Simulation summary

When an O atom (of a hydroxyl; neighbours Zn at 1.90 Å (which has 4 O), Zn at 1.95 Å (4 O), Zn at 2.03 Å (5 O); H at 1.032 Å; 1.03 Å from the defect) at interstitial H (charge +1; as a hydroxyl; nearest metals Zn at 2.3 Å, Zn at 2.4 Å, Zn at 2.5 Å, Ga at 2.6 Å and In at 2.9 Å) in InGaZnO₄ (amorphous, quench rate = 3 K/ps) (spectral broadening 1 eV, measured ZnO peak used as the energy calibration standard) is calculated with r2SCAN with a full core hole (remark: not checked against measurements; a learned potential made the glass; includes a lasting rearrangement of the glass), the O K-edge absorption cross section at the 1st of 4 peaks is 1.18 Mb, the O K-edge XANES peak height (absolute cross section, 2nd of 4 peaks) is 1.20 Mb, the photoabsorption cross-section σ at the 3rd of 4 O K-edge peaks is 1.18 Mb and the O K-edge NEXAFS peak height (absolute cross section, 4th of 4 peaks) is 0.40 Mb.
When an O atom (of a hydroxyl; neighbours Zn at 2.04 Å (which has 4 O), In at 2.21 Å (6 O), In at 2.27 Å (5 O); H at 0.981 Å; 0.98 Å from the defect) at interstitial H (charge +1; as a hydroxyl; nearest metals Zn at 2.4 Å, Zn at 2.5 Å, In at 2.6 Å, In at 2.7 Å and In at 2.9 Å) in amorphous indium-zinc oxide (2:1 In:Zn) (spectral broadening 1 eV, measured ZnO peak used as the energy calibration standard) is calculated with LAK with a full core hole on r2SCAN geometries (remark: not checked against measurements; a learned potential made the glass), the O K-edge absorption cross section at the 1st of 2 peaks is 1.35 Mb and the O K-edge XANES peak height (absolute cross section, 2nd of 2 peaks) is 0.31 Mb.
When an O atom (neighbours Ga at 1.88 Å (which has 4 O), In at 2.13 Å (6 O), In at 2.26 Å (6 O)) in amorphous In-Ga-Zn oxide (In:Ga:Zn = 3:2:1) (defect-free, quenched sample 5, 1 eV broadening, energy scale calibrated to ZnO's measured peak) is calculated with r2SCAN with a full core hole (remark: not checked against measurements; a learned potential made the glass), the absorption cross-section at the only O K-edge peak is 1.22 Mb.